crystal & system & theory & result \\
\hline
pair of neutral C and Sr atoms in vacuum & for the lowest-energy unrestricted determinant found & scalar-relativistic r2SCAN & expectation value of the total spin-squared operator S² at r = 1.5 Å 0.00; expectation value of the total spin-squared operator S² at r = 1.6 Å 0.00; expectation value of the total spin-squared operator S² at r = 1.8 Å 2.01; expectation value of the total spin-squared operator S² at r = 2 Å 6.00 \\
pair of neutral Be and Os atoms in vacuum & for the lowest-energy unrestricted determinant found & scalar-relativistic r2SCAN & expectation value of the total spin-squared operator S² at r = 0.15 Å 0.00; expectation value of the total spin-squared operator S² at r = 0.2 Å 0.00; expectation value of the total spin-squared operator S² at r = 0.25 Å 0.00; expectation value of the total spin-squared operator S² at r = 0.3 Å 0.00; expectation value of the total spin-squared operator S² at r = 0.35 Å 0.00; expectation value of the total spin-squared operator S² at r = 0.4 Å 0.00 \\